Computed values

oxygen vacancy near the Al$_{2}$O$_{3}$/Ge(001) interface, Al$_{2}$O$_{3}$ on the top face of Ge(001), site bonded to 3 Al in the amorphous Al$_{2}$O$_{3}$, 3.5 Å from interface 1 by hybrid DFT (HSE06) (remark: one site in one model; shallow levels aren't counted; includes a wider rearrangement of the stack; a lower structure may be missing) => stable charge q for E$_{V}$ ≤ E$_{F}$ ≤ E$_{C}$ of Ge 2 e